Computed values

## Ru5Si (P-62m), compare: mixture
PBEsol results
volume V from the PBE functional revised for solids (PBEsol): 13.17 A^3/atom
PBEsol formation energy: -0.049 eV per atom

## NaAuIn3Pb (Cmcm), compare: mixture
PBEsol results
volume V from the PBE functional revised for solids (PBEsol): 25.16 A^3/atom
PBEsol formation energy: -0.185 eV per atom

## PbAl4O7 (C2/c), compare: mixture
PBEsol results
volume V from the PBE functional revised for solids (PBEsol): 13.28 A^3/atom
PBEsol formation energy: -2.705 eV per atom

## YIrAl2 (Cmcm), compare: mixture
PBEsol results
volume V from the PBE functional revised for solids (PBEsol): 18.60 A^3/atom
PBEsol formation energy: -0.836 eV per atom

## Cs2Ba25Ti2O28 (P4mm), compare: mixture
PBEsol results
volume V from the PBE functional revised for solids (PBEsol): 23.40 A^3/atom
PBEsol formation energy: -2.557 eV per atom

## La3Al (Pm-3m), compare: structure
PBEsol results
volume V from the PBE functional revised for solids (PBEsol): 29.12 A^3/atom
PBEsol formation energy: -0.195 eV per atom

## CsBe2ScAl6V2O18 (R-3m), compare: mixture
PBEsol results
volume V from the PBE functional revised for solids (PBEsol): 11.48 A^3/atom
PBEsol formation energy: -2.885 eV per atom

## LaCeO2 (P-6m2), compare: mixture
PBEsol results
volume V from the PBE functional revised for solids (PBEsol): 18.78 A^3/atom
PBEsol formation energy: -2.753 eV per atom
largest magnetic moment on any atom in GGA-PBEsol: 0.76 μ_B

## CsNi2Te3 (R-3m), compare: mixture
PBEsol results
volume V from the PBE functional revised for solids (PBEsol): 29.37 A^3/atom
PBEsol formation energy: -0.394 eV per atom

## Sc9V6C14 (C2/m), compare: mixture
PBEsol results
volume V from the PBE functional revised for solids (PBEsol): 11.18 A^3/atom
PBEsol formation energy: -0.597 eV per atom

## CaYNi4 (F-43m), compare: mixture
PBEsol results
volume V from the PBE functional revised for solids (PBEsol): 14.67 A^3/atom
PBEsol formation energy: -0.311 eV per atom
largest magnetic moment on any atom in GGA-PBEsol: 0.00 μ_B

## Zr24Au10C12PS (P21/m), compare: elements
PBEsol results
volume V from the PBE functional revised for solids (PBEsol): 16.31 A^3/atom
PBEsol formation energy: -0.805 eV per atom
largest magnetic moment on any atom in GGA-PBEsol: 0.00 μ_B